DFT results

At the DFT (r2SCAN) level, arsenic on the gallium sublattice at the P-core 30° Shockley partial dislocation in GaP (gallium phosphide) (F-43m) (Burgers vector 1/6⟨112⟩, line along ⟨110⟩, glide plane (111), core structure: glide set, with its core atoms paired along the line, one defect per 15.4 Å of line) shows a distance between arsenic and its closest atom in the bulk, charge +1 of 2.44 Å, a Löwdin atomic charge on As in the bulk (q = +1) of 0.32 e and a Hirshfeld moment on the As atom in the bulk crystal (q = +1) of 0.10 Bohr magnetons.